Compound  Case  Theory  Remark  Segregation energy from substitutional solution in bulk tungsten (negative when the solute is bound) [eV]
F impurity at the Sigma 3 (111) symmetric tilt boundary about [1-10] in bcc W  substitutional at the most compressed W site, one solute per 0.70 nm²  r2SCAN  this method missed its lab check; the solute relaxes over 1 Å off that site  -2.45